{"formula": "Sr3LaMo3O12", "sg": "P-1", "xc": "HSE06", "theoretical band gap [eV]": 1.19}
{"formula": "Rb12GaGe4TaS18", "sg": "Cm", "xc": "HSE06", "theoretical band gap [eV]": 1.83}
{"formula": "WFe2CoP2", "sg": "Pmn21", "xc": "revTPSS", "largest atomic moment [μB]": 1.50, "magnetisation [T]": 0.26, "size of the spin polarisation at Fermi level [%]": 20, "lead of parallel spins over the best other order [meV per magnetic atom]": 12}
{"formula": "Ta3SiBi2", "sg": "Cm", "xc": "r2SCAN+rVV10", "energy of formation [eV per atom]": -0.23}
{"formula": "Ba4Mn2ScSbO10F", "sg": "I41md", "case": "(100) surface", "xc": "r²SCAN", "work function [eV]": 2.76}
{"formula": "Sr3B14F6", "sg": "Cmcm", "xc": "HSE06", "theoretical least direct gap [eV]": 1.22}
{"formula": "Zn4CO", "sg": "Pm", "xc": "r²SCAN", "net moment [μB per atom]": 0.00}
{"formula": "YHfGe2N5", "sg": "Pnma", "xc": "r²SCAN", "density [g/cm³]": 6.30, "energy above competing phases [meV/atom]": 39, "cohesive energy [eV/atom]": 5.66}